First-principles data

formula, symmetry, system, functional, remark, result
tetragonal Ir2PtNi, I-4m2, -, HSEsol, -, average DOS within approximately ±0.2 eV of the Fermi level 0.816 states/eV per atom; average Fermi velocity 4.703 10⁵ m/s
NiAs-type AuSn, -, [1-100] axis strained uniaxially by +2%, HSE06 hybrid DFT, -, average DOS within approximately ±0.2 eV of the Fermi level 0.317 states/eV per atom; average Fermi velocity 11.51 10⁵ m/s; ΔE vs. the undeformed cell 0.284 meV per atom; uniaxial stress σ (positive in tension) 0.547 GPa
hexagonal ScTa5, P-62m, -, LAK, -, average DOS within approximately ±0.2 eV of the Fermi level 0.977 states/eV per atom
monoclinic Ni2CuAl5, Pm, -, optB88-vdW, -, average DOS within approximately ±0.2 eV of the Fermi level 0.358 states/eV per atom
tetragonal ZnY2ScN, P4/mmm, -, r2SCAN+D3(BJ)-ATM, -, average DOS within approximately ±0.2 eV of the Fermi level 0.629 states/eV per atom
inverse perovskite Sc3InN, -, [111] axis strained uniaxially by -2%, r2SCAN meta-GGA, -, average DOS within approximately ±0.2 eV of the Fermi level 0.467 states/eV per atom; ΔE vs. the undeformed cell 4.868 meV per atom; uniaxial stress σ (positive in tension) -4.489 GPa
orthorhombic YAlB, Cmcm, -, DFT (PBEsol), -, average DOS within approximately ±0.2 eV of the Fermi level 0.511 states/eV per atom; Hill-averaged shear modulus G_H 57.75 GPa; Young's modulus (Voigt–Reuss–Hill average) 142.1 GPa; intraband plasma frequency ω_p (isotropic average) 4.556 eV; orientationally averaged ρλ figure of merit 12.78 10⁻¹⁶ Ω m²; Poisson's ratio ν_H in the Hill approximation 0.231
tetragonal LaTi2Zn, P4/mmm, at the lattice parameters of LaSc2Zn, MS-PBEl, doubtful, average DOS within approximately ±0.2 eV of the Fermi level 1.464 states/eV per atom
monoclinic In4Sn, C2/m, -, HSE06 hybrid DFT, -, average DOS within approximately ±0.2 eV of the Fermi level 0.419 states/eV per atom
VPd2Al, Fm-3m, -, DFT (PBEsol), not the ground state, average DOS within approximately ±0.2 eV of the Fermi level 1.212 states/eV per atom; average Fermi velocity 2.241 10⁵ m/s; spin polarization near the Fermi level 50.50 %; c11 172.5 GPa; c12 179.3 GPa; c44 93.30 GPa
inverse Heusler Mn2RuSn, F-43m, -, LDA (VWN), -, average DOS within approximately ±0.2 eV of the Fermi level 1.361 states/eV per atom; average Fermi velocity 1.595 10⁵ m/s; spin polarization near the Fermi level -37.03 %; largest atomic spin magnetic moment 3.227 μB
Al, P6/mmm, -, DFT (PBEsol), -, average DOS within approximately ±0.2 eV of the Fermi level 0.420 states/eV per atom; average Fermi velocity 14.55 10⁵ m/s
cubic La6LuScO2, Fm-3m, -1% equibiaxial strain in (001), DFT (PBEsol), -, average DOS within approximately ±0.2 eV of the Fermi level 0.840 states/eV per atom; ΔE vs. the undeformed cell 1.782 meV per atom; average in-plane stress (tensile positive) -1.134 GPa
orthorhombic ordered Sr0.5Ca0.5Au, Amm2, -, DFT-LDA, -, average DOS within approximately ±0.2 eV of the Fermi level 0.586 states/eV per atom; average Fermi velocity 5.187 10⁵ m/s
V3Nb3Pt2, Pmm2, on the lattice of Ta3Nb3Pt2, r2SCAN meta-GGA, -, average DOS within approximately ±0.2 eV of the Fermi level 0.864 states/eV per atom; spin polarization near the Fermi level 37.57 %; largest atomic spin magnetic moment 1.602 μB
LaPt, P63/mmc, -, HSEsol, -, average DOS within approximately ±0.2 eV of the Fermi level 0.459 states/eV per atom; average Fermi velocity 6.488 10⁵ m/s